Calculated properties

Compound & Symmetry & Case & Functional & Remark & Result \\
\hline
orthorhombic Mo2WNbS8 & Pmm2, No. 25 & applied [100]–[001] shear of +1.5% & r2SCAN+D3(BJ) & - & mean distance to the closest neighbouring atom 2.406 Å; minimum first-shell coordination distance d_min of W 2.404 Å; first-shell W bond distance (max.) 2.417 Å \\
tetragonal Ni5CrMg2B2 & P4/mbm, No. 127 & - & DFT-PBE & - & E_f -0.20 eV atom⁻¹ \\
monoclinic Al2PAs & Cm, No. 8 & +1% strain along [100], no Poisson relaxation & GFN1-xTB (tight binding) & - & elastic strain energy 0.830 meV per atom; uniaxial normal stress (compression negative) 1.232 GPa \\
hexagonal TiSiC2 & P63mc, No. 186 & - & DFT-PBE & - & average volume per atom 12.0 A^3/atom \\
tetragonal AlScLu2O6 & I4/m, No. 87 & - & DFT-r2SCAN & doubtful & hole eff. mass (directional harmonic avg.) 1.334 m_0 \\
Nb2PtNiSi2 & P21/m & - & MACE-MPA-0 (machine-learned potential) & - & average volume per atom 14.5 A^3/atom \\
monoclinic Pt2Co2SiSn3 & Pm, No. 6 & - & PET-OMat-S (machine-learned potential) & - & average volume per atom 17.7 A^3/atom \\
rhombohedral SnNiCl6 & R3, No. 146 & - & rev-vdW-DF2 & - & largest single-site spin moment (m_max) 1.420 μB \\